[HSE06 hybrid DFT] V_O near the interface of an amorphous Al₂O₃ layer on bixbyite In₂O₃(001), at a depth of 4.1 Å in amorphous Al₂O₃ from interface 2, 3-fold coordinated by Al (remark: one site in one model; one charge is only metastable; a nearby site is lower; a lower state of another sort isn't counted; not converged with the cell's size; a lower structure may be missing; this method missed its lab check): +2/+1 transition level above the VBM of bixbyite In₂O₃ = 4.77 eV, transition level below conduction band of bixbyite In2O3 (+2/+1) = -2.17 eV, +2/+1 trap level above the valence band edge of amorphous Al₂O₃ = 4.47 eV, energy from the +2/+1 transition level up to the amorphous Al₂O₃ CBM = 0.96 eV, +2/0 transition level above the VBM of bixbyite In₂O₃ = 4.31 eV, transition level below conduction band of bixbyite In2O3 (+2/0) = -1.70 eV
[LAK with a full core hole on r²SCAN geometries] amorphous Ga-Zn oxide (Ga:Zn = 2:1), O atom (neighbours Ga at 1.84 Å (which has 4 O), Ga at 1.88 Å (5 O), Zn at 1.97 Å (4 O)), defect-free, quenched sample 2, 1 eV broadening, energy scale calibrated to ZnO's measured peak (remark: not checked against measurements; a learned potential made the glass): maximum cross section σ_max of the sole O K-edge absorption peak = 1.04 Mb
[DFT-LDA] polar orthorhombic (Pca21) Hf0.75Zr0.25O2 with Mg on 6.25% of the cation sites and compensating vacancies on 3.12% of the O sites, stress-free, one quasi-random Hf23Zr7Mg2O62 cell (remark: not checked against measurements): direction-averaged optical permittivity = 5.08
[HSE06-D3//r²SCAN+rVV10] NF₃ adsorbate on a bare m-HfO₂(001) slab, coverage 0.95 per nm², reacted: split into N (on O) and 3 × F (on Hf), 3 F-N bonds opened (remark: not checked against measurements; the surface is metastable, as it has a lower form; other products may be lower): reactive adsorption energy E_ads vs. gas-phase adsorbate (more negative = stronger binding) = -8.34 eV
[r²SCAN molecular dynamics] hexagonal (wurtzite) ZnO(101̄0), starting from the bare surface, with 2 F in place of O at 4.5 per nm², recoil ejection of ZnF from the surface, ZnF (bridging ligands included) given a 7.219 eV kick normal to and out of the surface, 1 Zn-O, 4 Zn-F and 1 F-Zn bonds to the surface, Zn lying 0.88 Å below the top atom, 1.34 nm² lateral cell, 0 K, one MD run, desorbing fragment = kicked atoms with retained ligands, minus any that broke loose (remark: may be off, as the trajectory didn't conserve energy well): peak binding force on the escaping fragment = 2.75 eV/Å, Δz of the departing fragment at the maximum restoring force = 2.12 angstrom
[rev-vdW-DF2] solid C15H30N3O6Sb (SMILES CCN(CC)C(=O)[O][Sb]([O]C(=O)N(CC)CC)[O]C(=O)N(CC)CC), molecular crystal, space group R3̄, Z = 2 in the primitive cell: lowest zone-centre optical phonon wavenumber = 38 cm^-1
[r²SCAN on HSE06 geometries] α-alumina (R3̄c), Ru-on-Al substitution, charge +2, spin 3/2, about C3 symmetry, nucleus: Ru with 6 O at 1.89 to 1.96 Å, part of the defect and with the most spin (remark: transition-metal guests' couplings missed their lab check; the orbital term is left out, and may be large): isotropic hyperfine coupling constant a_iso for ruthenium-101 = 66.0 MHz, axial component b of the ¹⁰¹Ru hyperfine tensor (A∥ = A_iso + 2b) = -0.24 MHz
[r²SCAN ΔSCF on r²SCAN+rVV10 geometries] bare Pd(111) slab, Ti atom (in Cl3Ti; bonded to 3 Cl, and to 3 Pd of the surface) of the adsorbed product of the step TiCl4 → TiCl3* + Cl*, at a coverage of 0.95/nm² (remark: its lab check passed, but had no case like this; its calibration, in a metal, may not carry over; the product may have lower forms; less sure for a transition metal in a compound): binding energy of the Ti 2p3/2 photoemission line (zero at the Fermi level, calibrated using one measured line) = 455.28 eV
[HISS] diamond (carbon), substitutional O, net magnetization 0 μB (q = 0), 1 μB (q = -1) (remark: the spin is unsure; may be a broken-symmetry spin state; other motions may carry the capture; such barriers missed their lab check, and real ones can be far lower): Marcus barrier height for electron trapping at the defect with charge 0 = 1.09 eV
[HSE06 hybrid DFT] O interstitial near the SiO₂/4H-SiC(112̄0) interface, 0.4 Å into amorphous SiO₂ from interface 2, bonded to 1 C + 2 Si at charge 0 and to 2 Si at charge -2 (remark: one site in one model; its rebonding leaves an atom further out short of a bond; its depth differs with its charge; this method missed its lab check): Et − Ev (0/-1), 4H-SiC = 1.81 eV, thermodynamic charge-transition level ε(0/-1) below the conduction-band minimum of 4H-SiC = 1.33 eV, 0/-1 trap level above the valence band edge of amorphous SiO₂ = 3.92 eV, energy from the 0/-1 transition level up to the amorphous SiO₂ CBM = 3.55 eV, Et − Ev (-1/-2), 4H-SiC = 1.94 eV, thermodynamic charge-transition level ε(-1/-2) below the conduction-band minimum of 4H-SiC = 1.19 eV
[HSE06-D3(BJ)//r²SCAN+rVV10 with a CCSD(T) cluster correction] hydrogen-terminated Si(001)-2×1 surface, reaction GeH3(g) + H* → GeH4(g) (abstraction by a radical) at a surface Ge atom next to Ge, periodic cell with a 2.36 nm² cross section (remark: r2SCAN+rVV10 missed its lab check on barriers; no saddle was found): overall barrier height including desorption, max(Ej − Ei) over all states i and later states j = 0.27 eV
[HSE06 hybrid DFT] zinc-blende AlP (F-43m), Rh on Al's site, with the pure elements as reservoirs (remark: a hybrid suits this metal reservoir poorly; not checked against measurements): E_form (EF at midgap) = 2.08 eV, favoured charge state with the Fermi energy at the middle of the band gap = 0.00 e, energy of formation for net charge +2 with the electron chemical potential at the VBM = 1.30 eV, energy of formation for net charge +1 with the electron chemical potential at the VBM = 1.35 eV, energy of formation for net charge 0 with the electron chemical potential at the VBM = 2.08 eV, energy of formation for net charge -1 with the electron chemical potential at the VBM = 3.62 eV